{"formula": "wurtzite AlN", "sg": "P63mc", "case": "Cr on Al's site, charge 0, spin 3/2, about Cs symmetry, nucleus: Al with 4 N at 1.88 to 1.90 Å, 3.03 Å from the atom with the most spin, mean of 2 alike", "xc": "DFT-HSE06", "e²qQ/h of ²⁷Al [MHz]": 1.87, "asymmetry parameter η": 0.87, "net unpaired spin inside the atomic Voronoi polyhedron [electrons]": 0.004, "N_s↑ − N_s↓ in the atom's PAW sphere [electrons]": 0.001, "p-projected spin magnetization within the atom's PAW sphere [electrons]": 0.001, "integrated d spin density inside the atomic PAW sphere [electrons]": 0.001}
{"formula": "GaN", "case": "silver replacing gallium (Ag(Ga)), charge -1, spin 1/2, about C3v symmetry, nucleus: N with 4 Ga at 1.96 Å, 5.35 Å from the atom with the most spin", "xc": "DD-PBE0 on HSE06 geometries", "isotropic part of the nitrogen-14 hyperfine tensor [MHz]": 5.17, "¹⁴N anisotropic hyperfine constant b (A∥ = a + 2b) [MHz]": 0.44, "quadrupolar coupling constant C_Q for nitrogen-14 [MHz]": 0.10, "net unpaired spin inside the atomic Voronoi polyhedron [electrons]": 0.010}
{"formula": "C dangling bond (backed by three Si, a C adatom over a second-layer C) with added SH near the interface of SiO2 on the polar faces of 4H-SiC", "case": "in a-SiO₂ 0.4 Å from interface 1, the Si-face 4H-SiC(0001)/a-SiO₂ interface", "xc": "DFT-HSE06", "remark": "one site in one model; its depth differs with its charge", "total spin magnetization in charge state 0 [Bohr magnetons]": 0.00}
{"formula": "atomic H adsorbed on Al-terminated Al3Ta(110) precovered with 4.3 C2H5 per nm²", "case": "1.4 nm² cell", "xc": "rev-vdW-DF2", "work-function difference between the surface with and without the adsorbate [eV]": -0.06, "upper end of the adsorbate's harmonic vibrational spectrum [1/cm]": 1502}
{"formula": "ZnO", "case": "copper-vacancy pair (Cu(Zn)–Vac(O)), charge 0, spin 1/2, about Cs symmetry, nucleus: Zn with 3 O at 2.01 Å, 3.03 Å from the atom with the most spin, mean of 2 alike", "xc": "r2SCAN on HSE06 geometries", "remark": "this charge is never the stable one; the isotropic part lacks core polarization", "isotropic part of the zinc-67 hyperfine coupling [MHz]": -0.37, "b(⁶⁷Zn) (hyperfine convention A∥ = a + 2b) [MHz]": -0.07}
{"formula": "MFM capacitor at 0 V (ferroelectric: Pca21 ZrO₂ (001), both electrodes: Ni-terminated NiSi₂ (001))", "case": "8 cation layers thick, fluorite-type NiSi₂ strained to match the film, abrupt interfaces, single domain, polarization relative to cubic fluorite", "xc": "PBEsol on r2SCAN+rVV10 geometries", "remark": "the same calculation in HSE06 missed its lab check; the electrode is strained by up to 5.8%", "E_C − E_F at the interface that the polarisation points towards [eV]": 2.48, "hole Schottky barrier height with polarization pointing toward the interface [eV]": 1.34}
{"formula": "WSe2", "sg": "P63/mmc", "case": "2H polytype, in shear on (0001) along [2-1-10], other stresses relaxed", "xc": "r2SCAN+rVV10", "interatomic distance of the most elongated W-Se neighbor pair at 0% applied shear strain [Å]": 2.531, "interatomic distance of the most elongated W-Se neighbor pair at 1.4% applied shear strain [Å]": 2.532, "interatomic distance of the most elongated W-Se neighbor pair at 3.5% applied shear strain [Å]": 2.533, "interatomic distance of the most elongated W-Se neighbor pair at 5.2% applied shear strain [Å]": 2.533, "interatomic distance of the most elongated W-Se neighbor pair at 6.1% applied shear strain [Å]": 2.533, "interatomic distance of the most elongated W-Se neighbor pair at 7% applied shear strain [Å]": 2.533}
{"formula": "B-Nb2O5", "sg": "C2/c", "case": "Fe on Nb's site, with the pure elements as reservoirs", "xc": "r2SCAN with HSE06 band edges", "remark": "not checked against measurements", "defect formation enthalpy with the Fermi energy at midgap [eV]": 6.69, "most stable charge state with the Fermi level at midgap [e]": -2}